First-principles data

## Se₄SnTa (P-3m1)
MACE-MPA-0 (machine-learned potential) results
remark: doubtful: it includes the strain energy of another functional's geometry
formation energy: -0.4 eV atom⁻¹

## MgTe₂Zn (Cm)
MACE-MPA-0 (machine-learned potential) results
formation energy: -0.7 eV atom⁻¹

## CuGaO₂ (P-6m2)
DFT-PBEsol results
formation energy: -1.0 eV atom⁻¹

## TiCu2Al (P4/mmm)
MACE-MPA-0 (machine-learned potential) results
remark: doubtful: it relaxed to a cell whose proportions differ from the given one's by over 8%
formation energy: -0.2 eV atom⁻¹

## HgNa₄O₅V (Cmcm)
PBE+U results
formation energy: -1.8 eV atom⁻¹

## C₅Si₄Sn (P3m1)
PBE+D3 results
remark: doubtful: it includes the strain energy of another functional's geometry
formation energy: 0.0 eV atom⁻¹

## B₅In₂P₂Sb₅ (Cm)
DFT-PBEsol results
formation energy: 0.3 eV atom⁻¹

## Sb₂SrZn₂ (P-3m1)
SevenNet-l3i5 (machine-learned potential) results
formation energy: -0.5 eV atom⁻¹

## Al₂AsGa₂Sb₃ (Fmm2)
DFT-PBEsol results
formation energy: -0.2 eV atom⁻¹

## Ge₂SrZn₂ (I4/mmm)
DFT-PBEsol results
formation energy: -0.4 eV atom⁻¹

## Pb2Zn2S3Se (P3m1)
MACE-MPA-0 (machine-learned potential) results
formation energy: -0.5 eV atom⁻¹

## Ge₂PdPt₃Si₂ (Pm)
DFT-PBE results
formation energy: -0.5 eV atom⁻¹

## CMo₂N₂Nb (Pm)
LAK results
remark: doubtful: it includes the strain energy of another functional's geometry
formation energy: -0.5 eV atom⁻¹

## LiGaSSe (P-3m1)
PET-MAD-S 1.6 (machine-learned potential) results
remark: doubtful: it includes the strain energy of another functional's geometry
formation energy: -0.3 eV atom⁻¹

## Ga₂In₄P₃Sb₃ (Cm)
MACE-MPA-0+D3(BJ) (machine-learned potential) results
formation energy: -0.1 eV atom⁻¹

## NbO₆Pb₂Sn (Pmm2)
DFT-PBE results
formation energy: -1.7 eV atom⁻¹

## RuNiSi2 (P4/mmm)
DFT-PBEsol results
formation energy: -0.5 eV atom⁻¹

## MgPbTe₄Zn₂ (P-4m2)
SCAN results
remark: doubtful: it includes the strain energy of another functional's geometry
formation energy: -0.5 eV atom⁻¹

## CdSnAs2 (R3m)
PBE+D3(BJ) results
formation energy: 0.0 eV atom⁻¹
lab value: CdSnAs2 (I-42d): formation enthalpy = -60.7 kJ/mol, or -0.157 eV/atom

## In2AlSb2As (P3m1)
DFT (LDA) results
formation energy: -0.2 eV atom⁻¹

## AlO₄PdY (I4mm)
MACE-MPA-0 (machine-learned potential) results
formation energy: -2.1 eV atom⁻¹

## O₂Sn (P3₂21)
DFT-PBEsol results
formation energy: -1.4 eV atom⁻¹
lab value: O2Sn (tetragonal, P42/mnm): formation enthalpy = -580.7 kJ/mol (298 K)

## O₅P₂ (Fdd2)
DFT-r2SCAN results
formation energy: -2.2 eV atom⁻¹
lab value: formation enthalpy = -3096 kJ/mol for P4O10, or -2.292 eV/atom (orthorhombic, 298 K)

## GeSe₃Sn₂ (P-3m1)
DFT-PBEsol results
remark: doubtful: it includes the strain energy of another functional's geometry
formation energy: -0.4 eV atom⁻¹